compound	case	method	remark	result
reaction Ru(chd)(CO)3* → Ru(cyclo[CH2CHCHCHCHCH])(CO)3* + H* on Ru(0001) precovered with 7.5 O per nm²	1.59 nm² cell, chd: 1,3-cyclohexadiene	r²SCAN+rVV10//rev-vdW-DF2	the same calculation in rev-vdW-DF2 missed its lab check on clean surfaces' barriers	activation barrier relative to the adsorbed reactant 1.11 eV; apparent activation barrier, referenced to the gas-phase reactant -1.97 eV; transition-state energy relative to that on the clean surface, both referenced to the gas phase 1.90 eV
elementary step MoF3* + * → MoF2* + F* on Mo(111)	-	r²SCAN+rVV10//rev-vdW-DF2	the same calculation in rev-vdW-DF2 missed its lab check	activation barrier relative to the adsorbed reactant 0.24 eV